First-principles data

formula & symmetry & case & method & DOS near E$_F$ (about ±0.2 eV) [states/eV per atom] \\
\hline
Sc$_3$CoGa$_3$Sn$_2$ & P$\bar{6}$2m, No. 189 & - & r²SCAN-L & 0.457 \\
(010)-oriented ScHf$_2$Zr$_3$N$_6$ surface & C2/m, No. 12 & 4.8 Å slab & SOGGA & 0.568 \\